DFT results

Crystal	Symmetry	System	Theory	Mean atomic volume [Å3/atom]
ZrS<sub>2</sub> (zirconium disulfide)	P6<sub>3</sub>mc, No. 186	+3% uniaxial deformation along [11-20]	HSE06+D3	23.8
Nb2 Ta1	C2/m, No. 12	+1.5% uniaxial deformation along [100]	r²SCAN	18.1
Sc6Bi2SbS3	C2/m	-	r2SCAN+SOC	21.7
Cu2 F6 Sr1	P-31m, No. 162	-	r2SCAN0	13.9